Computed values

When an ordered monolayer of the alkyne C8H6 (Si-H* + R-C≡CH → Si-CH=CHR*, R = phenyl) on hydrogen-terminated silicon (111) surface with a single hydrogen atom on every outermost silicon atom (grafting density 3.91 molecules/nm², 2 per simulation cell) is calculated with optB88-vdW on rev-vdW-DF2 geometries (remark: this kind of calculation missed its lab check; such changes were mostly too negative), the WF shift vs. uncoated substrate (flat-band vacuum-level step) is -0.93 eV.

When an ordered monolayer of the thiol C12H23F3S (R-SH → RS* + ½ H2, R = 12,12,12-trifluorododecyl) on Mo(110) (clean surface) (grafting density 4.09 molecules/nm², 2 per simulation cell) is calculated with BEEF-vdW on rev-vdW-DF2 geometries (remark: this kind of calculation missed its lab check; such changes were mostly too negative), the ΔWF upon coating is -0.46 eV.

When an ordered monolayer of the phosphonic acid C10H6F17O3P (R-PO(OH)2 → RPO3H* + ½ H2, R = 1H,1H,2H,2H-perfluorodecyl) on W(110) (clean surface) (grafting density 2.36 molecules/nm², 1 per simulation cell) is calculated with optB88-vdW on rev-vdW-DF2 geometries (remark: this kind of calculation missed its lab check; such changes were mostly too negative; noisy by about 0.05 eV), the ΔWF upon coating is -1.87 eV.

When an ordered monolayer of the phosphonic acid C18H39O3P (R-PO(OH)2 → RPO3H* + ½ H2, R = octadecyl) on Cu(100) (clean surface) (grafting density 4.51 molecules/nm², 2 per simulation cell) is calculated with r2SCAN+rVV10 on rev-vdW-DF2 geometries (remark: this kind of calculation missed its lab check; such changes were mostly too negative), the ΔWF upon coating is -0.86 eV.

When an ordered monolayer of the amine C12H27N (R-NH2 → RNH2*, R = dodecyl) on bare α-Al2O3(0001) (3.41 molecules per nm², 2 per cell) is calculated with BEEF-vdW on rev-vdW-DF2 geometries (remark: this kind of calculation missed its lab check; such changes were mostly too negative), the WF shift vs. uncoated substrate (flat-band vacuum-level step) is -2.35 eV.

When an ordered monolayer of the thiol C6H6S (R-SH → RS* + ½ H2, R = phenyl) on Ru(0001) (clean surface) (grafting density 3.17 molecules/nm², 1 per simulation cell) is calculated with r2SCAN+rVV10 on rev-vdW-DF2 geometries (remark: this kind of calculation missed its lab check; such changes were mostly too negative), the ΔWF upon coating is -1.74 eV.

When an ordered monolayer of the aminosilane C10H17NSi (O-H* + R-SiMe2(NMe2) → O-SiMe2R* + HNMe2, R = phenyl) on α-quartz SiO₂(0001) slab with a geminal hydroxyl coverage of 9.7 OH/nm² (grafting density 3.25 molecules/nm², 2 per simulation cell) is calculated with rev-vdW-DF2 (remark: this kind of calculation missed its lab check; such changes were mostly too negative; includes a rearrangement of the surface), the WF shift vs. uncoated substrate (flat-band vacuum-level step) is -1.47 eV.

We ran r2SCAN+rVV10 on rev-vdW-DF2 geometries on an ordered monolayer of the phosphonic acid C2H7O3P (R-PO(OH)2 → RPO3H* + H*, R = ethyl, H* on a surface anion) on (001) face of bare monoclinic HfO₂ (grafting density 2.53 molecules/nm², 2 per simulation cell) (remark: this kind of calculation missed its lab check; such changes were mostly too negative; protons moved, so the layer isn't quite the equation's product; includes a rearrangement of the surface) and found that its WF shift vs. uncoated substrate (flat-band vacuum-level step) is -2.21 eV.

We ran r2SCAN+rVV10 on rev-vdW-DF2 geometries on an ordered monolayer of the carboxylic acid C12H24O2 (R-COOH → RCOO* + H*, R = undecyl, H* on a surface anion) on clean anatase TiO₂(101) surface (grafting density 2.58 molecules/nm², 1 per simulation cell) (remark: this kind of calculation missed its lab check; such changes were mostly too negative) and found that its WF shift vs. uncoated substrate (flat-band vacuum-level step) is -1.43 eV.

We ran r2SCAN+rVV10 on rev-vdW-DF2 geometries on an ordered monolayer of the phosphonic acid C12H27O3P (R-PO(OH)2 → RPO3H* + ½ H2, R = dodecyl) on Co(0001) (clean surface) (grafting density 3.17 molecules/nm², 1 per simulation cell) (remark: this kind of calculation missed its lab check; such changes were mostly too negative) and found that its ΔWF upon coating is -1.15 eV.

When an ordered monolayer of the carboxylic acid C12H22O2 (R-COOH → RCOO* + H*, R = undec-10-enyl, H* on a surface anion) on clean Cu₂O(111) surface (grafting density 3.23 molecules/nm², 1 per simulation cell) is calculated with BEEF-vdW on rev-vdW-DF2 geometries (remark: this kind of calculation missed its lab check; such changes were mostly too negative; a non-stoichiometric surface may be more stable; protons moved, so the layer isn't quite the equation's product; includes a rearrangement of the surface), the WF shift vs. uncoated substrate (flat-band vacuum-level step) is -1.02 eV.

When an ordered monolayer of the silanetriol C12H12O3Si (O-H* + R-Si(OH)3 → O-Si(OH)2R* + H2O, R = biphenyl-4-yl) on β-Si3N4(0001) with 6.0 OH and 6.0 NH per nm² (4 molecules per nm², 2 per cell) is calculated with r2SCAN+rVV10 on rev-vdW-DF2 geometries (remark: this kind of calculation missed its lab check; such changes were mostly too negative; the silanes aren't cross-linked), the WF shift vs. uncoated substrate (flat-band vacuum-level step) is -2.34 eV.